{"compound": "monoclinic HfO2", "space_group": "P21/c", "system": "N on O's site next to Si on Hf's site", "method": "HSE06", "remark": "N_O–Si_Hf(+4) has rearranged away from the named sites", "net spin moment (charge +4) [μB]": 1}
{"compound": "Mg2C", "space_group": "Fm-3m", "system": "C vacancy", "method": "DD-RSH-CAM", "remark": "further charges may be stable", "transition level above valence band (+2/+1) [eV]": 1.48, "transition level below conduction band (+2/+1) [eV]": 0.07, "transition level above valence band (+1/0) [eV]": 1.53, "transition level below conduction band (+1/0) [eV]": 0.02}